Calculated properties

SevenNet-0 (machine-learned potential) gives Zr2InN MAX phase (biaxially strained by +0.8% in the (0001) plane) a strain energy per atom of 0.708 meV per atom and a mean in-plane stress σ∥ (positive = tensile) of 0.803 GPa. DFT-PBEsol gives Zn2PN3 [Cmc21] (+2% biaxial strain in the (001) plane, other dimensions held) a strain energy per atom of 10.18 meV per atom and a mean in-plane stress σ∥ (positive = tensile) of 8.365 GPa. MACE-MPA-0 (machine-learned potential) predicts that UCoAl4 [P-62m, no. 189] (+2% [0001] uniaxial strain) has a strain energy per atom of 2.938 meV per atom and an axial stress under uniaxial loading (tensile positive) of 2.895 GPa. PET-OMAD-S (machine-learned potential) gives Mg3Zn3S5Se [P1, no. 1] (-1.2% [100] uniaxial strain) a strain energy per atom of 0.609 meV per atom and an axial stress under uniaxial loading (tensile positive) of -0.738 GPa. DFT-r2SCAN predicts that Ba2TlNbO6 [R-3, no. 148] (+1.6% strain along the [0001] axis, no transverse cell relaxation) has a strain energy per atom of 2.503 meV per atom and an axial stress under uniaxial loading (tensile positive) of 3.337 GPa. DFT (LDA) predicts that chalcopyrite AgInSe2 (+2.4% [001] uniaxial strain) has a strain energy per atom of 1.226 meV per atom and an axial stress under uniaxial loading (tensile positive) of 0.651 GPa. MACE-MPA-0 (machine-learned potential) predicts that FeCo3Ni4 [Immm, no. 71] (biaxially strained by +0.8% in the (100) plane) has a strain energy per atom of 1.030 meV per atom and a mean in-plane stress σ∥ (positive = tensile) of 1.824 GPa. PET-OMAD-S (machine-learned potential) predicts that CaLiGa3 [I-4m2, no. 119] (-1.5% [100] uniaxial strain) has a strain energy per atom of 0.894 meV per atom and an axial stress under uniaxial loading (tensile positive) of -0.953 GPa. MACE-MPA-0 (machine-learned potential) gives Zr2Co2Ni [Immm, no. 71] (biaxially strained by +0.8% in the (001) plane) a strain energy per atom of 1.523 meV per atom and a mean in-plane stress σ∥ (positive = tensile) of 1.964 GPa. EAM (force field) gives Fe2Pt3Pd7 [C2/m] (+5.4% shear strain between [010] and [100]) a strain energy per atom of 9.625 meV per atom and a shear component of the stress tensor of 3.997 GPa. DFT (LDA) gives dreyerite (BiVO4) (+0.75% [001] uniaxial strain) a strain energy per atom of 0.537 meV per atom and an axial stress under uniaxial loading (tensile positive) of 1.780 GPa. r²SCAN+rVV10 gives hexagonal GeSb4Te7 [P-3m1, no. 164] (shear strain of +4.5% between the [11-20] and [1-100] directions) a strain energy per atom of 6.279 meV per atom and a shear component of the stress tensor of 1.400 GPa. DFT-r2SCAN gives CaH2 [Fm-3m, no. 225] (biaxially strained by +1% in the (001) plane) a strain energy per atom of 0.723 meV per atom and a mean in-plane stress σ∥ (positive = tensile) of 1.087 GPa. SevenNet-0 (machine-learned potential) predicts that B19 MoRh [Pmma] (+2% biaxial strain in the (100) plane) has a strain energy per atom of 12.89 meV per atom and a mean in-plane stress σ∥ (positive = tensile) of 6.712 GPa. DFT-PBEsol gives BaSi7P10 [P1, no. 1] (biaxially strained by +1.6% in the (001) plane) a strain energy per atom of 4.113 meV per atom and a mean in-plane stress σ∥ (positive = tensile) of 2.060 GPa. PET-OMat-S (machine-learned potential) gives Fe3Al [Fm-3m, no. 225] (+0.75% [110] uniaxial strain) a strain energy per atom of 0.187 meV per atom and an axial stress under uniaxial loading (tensile positive) of 0.643 GPa. PET-OMat-S (machine-learned potential) predicts that MnN [I4/mmm, no. 139] (biaxially strained by +1% in the (001) plane) has a strain energy per atom of 1.746 meV per atom and a mean in-plane stress σ∥ (positive = tensile) of 2.645 GPa. DFT-PBEsol predicts that IrSiP [Pmn21] (+0.75% biaxial strain in the (010) plane) has a strain energy per atom of 1.779 meV per atom and a mean in-plane stress σ∥ (positive = tensile) of 2.489 GPa. PET-MAD-S 1.6 (machine-learned potential) gives Ti6ZnSn [P4/mmm, no. 123] (biaxially strained by -1.5% in the (001) plane) a strain energy per atom of 1.427 meV per atom and a mean in-plane stress σ∥ (positive = tensile) of -0.743 GPa. PET-OMat-S (machine-learned potential) gives LaCoO3 [R-3c] (-0.5% biaxial strain in the (0001) plane) a strain energy per atom of 0.385 meV per atom and a mean in-plane stress σ∥ (positive = tensile) of -1.092 GPa. MACE-MPA-0 (machine-learned potential) predicts that MnCo3 [P6_3/mmc, no. 194] ((0001) in-plane biaxial strain of +2%, no out-of-plane cell relaxation) has a strain energy per atom of 8.141 meV per atom and a mean in-plane stress σ∥ (positive = tensile) of 5.645 GPa. DFT-PBEsol gives ordered In0.6Al0.4Sb0.4As0.6 [Imm2, no. 44] (biaxially strained by +2% in the (010) plane) a strain energy per atom of 7.231 meV per atom and a mean in-plane stress σ∥ (positive = tensile) of 2.016 GPa. vdW-DF2 gives Ga2SnTe [I-42d] (+1.5% uniaxial strain along [100]) a strain energy per atom of 0.682 meV per atom and an axial stress under uniaxial loading (tensile positive) of 0.441 GPa. HSE06+D3 predicts that TeI4 [I41/amd] (-1.2% biaxial strain in the (001) plane) has a strain energy per atom of 0.573 meV per atom and a mean in-plane stress σ∥ (positive = tensile) of -0.164 GPa. DFT-PBEsol gives K2Li2SrP2 [R-3m, no. 166] ((0001) in-plane biaxial strain of -3%, no out-of-plane cell relaxation) (remark: doubtful: a control may not isolate what it is meant to, or may not be quite as described) a strain energy per atom of 10.94 meV per atom and a mean in-plane stress σ∥ (positive = tensile) of -2.028 GPa. DFT-r2SCAN gives Sr4ZnCdSi4O2S12 [P-4] (+3% uniaxial strain along [100]) a strain energy per atom of 4.163 meV per atom and an axial stress under uniaxial loading (tensile positive) of 1.941 GPa. CHGNet 0.3.0 (machine-learned potential) gives TeO2 [Ima2, no. 46] (shear strain of +1.5% between the [001] and [100] directions) a strain energy per atom of -0.189 meV per atom and a shear component of the stress tensor of -0.112 GPa. PET-MAD-S 1.6 (machine-learned potential) gives WC-type MoP (shear strain of +2.4% between the [11-20] and [0001] directions) a strain energy per atom of 3.973 meV per atom and a shear component of the stress tensor of 3.666 GPa. DFT-r2SCAN predicts that ordered Zr2Te2.5S0.5 [C2/m, no. 12] (biaxially strained by +1.5% in the (010) plane) has a strain energy per atom of 3.953 meV per atom and a mean in-plane stress σ∥ (positive = tensile) of 1.565 GPa. DFT-PBEsol gives SnPb4S2Te3 [I4mm] (+0.8% biaxial strain in the (001) plane) a strain energy per atom of 1.487 meV per atom and a mean in-plane stress σ∥ (positive = tensile) of 1.001 GPa. DFT-PBEsol gives V2TiSi2C5 [P3m1, no. 156] ((0001) in-plane biaxial strain of +1%, no out-of-plane cell relaxation) a strain energy per atom of 3.273 meV per atom and a mean in-plane stress σ∥ (positive = tensile) of 4.736 GPa. PET-MAD-S 1.6 (machine-learned potential) predicts that gamma''-NbNi3 [I4/mmm, no. 139] (biaxially strained by +0.75% in the (001) plane) has a strain energy per atom of 1.378 meV per atom and a mean in-plane stress σ∥ (positive = tensile) of 2.416 GPa.